DFT results

Ni2ZnAs (space group No. 14); DFT (r2SCAN); As 4p orbital occupancy per atom: 3.8; mean energy of the filled arsenic 4p states measured from the Fermi level: -4.69 eV
BaBiInBr6 (space group No. 163); r2SCAN+rVV10; absolute value of eQV_zz/h at the bismuth nucleus: 16.7 MHz; highest zero-field quadrupole resonance frequency of the Bi nuclei: 2.79 MHz; Vzz(In): 1.56 ×10²¹ V/m²; EFG asymmetry parameter η at the In site: 0.00; absolute value of eQV_zz/h at the indium nucleus: 29.2 MHz; highest zero-field quadrupole resonance frequency of the In nuclei: 4.86 MHz